Calculated properties

formula & method & remark & result \\
\hline
Fm-3m MgS(100) on R3m GeTe(11-20) & r2SCAN+rVV10 & - & work of interfacial separation 0.331 J m⁻²; d$_{min}$ (film–substrate) 3.21 Å; potential step due to the interface dipole -0.0519 eV \\
orthorhombic IrSi (011) on tetragonal BaMoO$_{4}$ (101) & r2SCAN+rVV10 with HSE06 band edges & this method failed a lab check: a barrier's change between two metals on one substrate & electron injection barrier 0.856 eV; hole injection barrier 4.67 eV \\
P-4m2 AlInP2(001) [zincblende (100)] on P42/nmc ZrO2(001) & r2SCAN+rVV10 & - & work of interfacial separation 0.474 J m⁻²; d$_{min}$ (film–substrate) 2.24 Å; potential step due to the interface dipole 0.0875 eV \\
SrFI/Bi$_{2}$Te$_{2}$Se vdW heterojunction & r2SCAN+rVV10 with HSE06 band edges & - & conduction band offset E$_{c}$(SrFI) − E$_{c}$(Bi$_{2}$Te$_{2}$Se) 3.15 eV \\
ZrSe2 on Mo0.75W0.25S2 & r2SCAN+rVV10 with HSE06 band edges & - & conduction band offset E$_{c}$(ZrSe$_{2}$) − E$_{c}$(Mo$_{0.75}$W$_{0.25}$S$_{2}$) -0.817 eV \\
P63/mcm Ti5Si3(10-10) on Pbca HfO2(010) & r2SCAN+rVV10 & - & d$_{min}$ (film–substrate) 2.01 Å; potential step due to the interface dipole -0.362 eV \\
rhombohedral InSe (0001)/cubic PbS (100) interface, lattice match 2 & r2SCAN+rVV10 & - & work of interfacial separation 0.293 J m⁻²; d$_{min}$ (film–substrate) 3.41 Å; potential step due to the interface dipole 0.116 eV \\
cubic ZrRh$_{3}$ (100)/monoclinic ZrTe$_{3}$ (001) interface & r2SCAN+rVV10 & - & work of interfacial separation 2.33 J m⁻²; d$_{min}$ (film–substrate) 2.55 Å; work function of ZrRh$_{3}$ minus that of ZrTe$_{3}$ -0.151 eV \\